Calculated properties

## Hf2GaSi in Pmn21
PBE results
remark: doubtful: it includes the strain energy of another functional's geometry
formation energy: -0.65 eV per atom

## Li3Si2 in P4/mbm
MACE-MPA-0 (machine-learned potential) results
formation energy: -0.14 eV per atom

## CoMo2 in No. 140
PET-OMat-S (machine-learned potential) results
formation energy: 0.00 eV per atom

## Ge2Hf3N8Si in No. 6
LAK results
remark: doubtful: it includes the strain energy of another functional's geometry
formation energy: -1.05 eV per atom